At the Tersoff (force field) level, 27R-SiC (uniaxial [1-100] strain of +2.4%) shows an energy relative to the unstrained structure of 8.873 meV per atom and a stress along the uniaxial loading direction (positive for tension) of 11.65 GPa. According to PET-OMat-S (machine-learned potential), O6 P2 Zn1 in Cc, #9 (uniaxial [010] strain of -1%) has an energy relative to the unstrained structure of 0.291 meV per atom and a stress along the uniaxial loading direction (positive for tension) of -0.645 GPa. At the PBE+D3(BJ) level, Mo1 S7 Se1 Ti3 in P3m1, #156 (uniaxial [11-20] strain of +2.4%) shows an energy relative to the unstrained structure of 4.210 meV per atom and a stress along the uniaxial loading direction (positive for tension) of 3.177 GPa. At the PET-OMat-S (machine-learned potential) level, cuprite (Cu₂O) ((001) in-plane biaxial strain of +1.5%, no out-of-plane cell relaxation) shows an energy relative to the unstrained structure of 3.675 meV per atom and a mean biaxial stress (tension positive) of 3.011 GPa. At the GFN1-xTB (tight binding) level, SiGe in C2/m (-1.5% biaxial strain in the (100) plane) shows an energy relative to the unstrained structure of 5.000 meV per atom and a mean biaxial stress (tension positive) of -2.332 GPa. According to PET-OMat-S (machine-learned potential), rhombohedral Al₄C₃ (+0.8% (0001) biaxial strain) has an energy relative to the unstrained structure of 1.859 meV per atom and a mean biaxial stress (tension positive) of 3.163 GPa. At the rigid-ion Morse (force field) level, tausonite (SrTiO₃) ((001) in-plane biaxial strain of +2%, no out-of-plane cell relaxation) shows an energy relative to the unstrained structure of 10.69 meV per atom and a mean biaxial stress (tension positive) of 6.713 GPa. At the PET-MAD-S 1.6 (machine-learned potential) level, Hf3 Ni2 Si3 in Cmcm, #63 (+1.2% (100) biaxial strain) shows an energy relative to the unstrained structure of 3.139 meV per atom and a mean biaxial stress (tension positive) of 2.707 GPa. According to SevenNet-0 (machine-learned potential), Li8 O6 V1 in R-3, #148 (-2% (0001) biaxial strain) has an energy relative to the unstrained structure of 4.177 meV per atom and a mean biaxial stress (tension positive) of -4.067 GPa. According to GGA-PBE, O5 Ti1 W1 in Pmc2₁, #26 (-1% (001) biaxial strain) has an energy relative to the unstrained structure of 0.961 meV per atom and a mean biaxial stress (tension positive) of -0.628 GPa. At the r²SCAN level, ordered SnS₁.₅Se₀.₅ in Imm2, #44 (uniaxial [100] strain of -1.2%) shows an energy relative to the unstrained structure of 0.945 meV per atom and a stress along the uniaxial loading direction (positive for tension) of -0.982 GPa. According to MACE-MPA-0 (machine-learned potential), Co1 Hf2 Pt3 Si4 in P-4m2, #115 (+1.5% (001) biaxial strain) has an energy relative to the unstrained structure of 4.373 meV per atom and a mean biaxial stress (tension positive) of 2.965 GPa. At the r2SCAN+D3(BJ) level, Mo1 S1 Te1 in R3m, #160 (uniaxial [1-100] strain of -1%) shows an energy relative to the unstrained structure of 1.094 meV per atom and a stress along the uniaxial loading direction (positive for tension) of -1.672 GPa. At the PET-OMAD-S (machine-learned potential) level, rutile GeO2 in P42/mnm (+1.5% uniaxial strain along [001]) shows an energy relative to the unstrained structure of 2.657 meV per atom and a stress along the uniaxial loading direction (positive for tension) of 5.983 GPa. According to rev-vdW-DF2, Ge1 S4 Sb2 in R3m, #160 (-2.4% (0001) biaxial strain) has an energy relative to the unstrained structure of 8.729 meV per atom and a mean biaxial stress (tension positive) of -2.505 GPa. According to GGA-PBEsol, rhombohedral GeTe (-0.8% (0001) biaxial strain) has an energy relative to the unstrained structure of 1.154 meV per atom and a mean biaxial stress (tension positive) of -0.830 GPa.